DFT results

According to r²SCAN, PtBeSi in C2221 has an atomic volume of 13.4 Å³ per atom.
According to r²SCAN, ordered Cs0.5Rb0.5GeBr3 in R3, rhombohedral has an atomic volume of 36.5 Å³ per atom.